Simulation summary

Within SevenNet-0 (machine-learned potential), orthorhombic Ge3 Si5 [Pmm2, orthorhombic] (+4.5% biaxial strain in the (001) plane) is found to have a lowest zone-centre optic mode frequency (negative when imaginary) of 93.13 cm^-1.